Calculated properties

Formula & Space group & Case & Theory & Remark & Result \\
\hline
Mo3Zn & Pm-3n & - & LDA & doubtful: the average over energy may be far from the value at the Fermi level itself, and can even change the other way & D(E) averaged from about 0.2 eV below to about 0.2 eV above E_F 0.659 states/eV per atom \\
tetragonal CoYSi & P4/nmm, #129 & - & PBEsol & - & lattice constant a 3.899 Å; lattice parameter c 6.651 Å; density ρ 5.780 g/cm^3; mean nearest-neighbour distance 2.504 Å \\
cubic RhAgCs2F6 & Fm-3m, #225 & using the Cs2KRhF6 cell parameters & r²SCAN & - & low-frequency dielectric constant 8.6 \\
tetragonal Al3Ni2Pd & P4/mmm, #123 & - & HSE06 & - & ΔH_f -0.82 eV/atom \\
monoclinic PtNb2Ta2 & Cm, #8 & - & HSE06 & - & ΔH_f -0.28 eV/atom \\
triclinic Pb3ZrSr4O12 & P-1, #2 & - & PBEsol & - & lowest ω_opt(Γ) (< 0 if imaginary) 68.09 cm^-1; mean high-frequency relative permittivity 5.707; orientationally averaged refractive index in the long-wavelength limit 2.389 \\
hexagonal AsTeF & P6_3mc, #186 & - & DD-PBE0 & - & theoretical band gap 1.69 eV \\
trigonal ZnSr2BaSi2O8 & P-3m1, #164 & - & vdW-DF3-opt2 & - & theoretical smallest direct gap 4.563 eV \\